Calculated properties

crystal & space group & theory & result \\
\hline
CaCu2P4 & I4/mmm & SevenNet-0 (machine-learned potential) & cell volume per atom 18 Å3/atom \\
NbRuTa$_{2}$ & Fm$\bar{3}$m & TPSS & mean density of states in a window of roughly ±0.2 eV centred on E$_{F}$ 0.648 states/eV per atom; mean Fermi velocity ⟨v$_{F}$⟩ 4.871 10⁵ m/s \\